First-principles data

Pd<sub>2</sub>Ti<sub>3</sub> (space group P4/mmm, No. 123), (110) facet, 6.0 Å film by r2SCAN+rVV10 (remark: doubtful: it includes the strain energy of another functional's geometry) -> surface formation energy 2.1 J/m2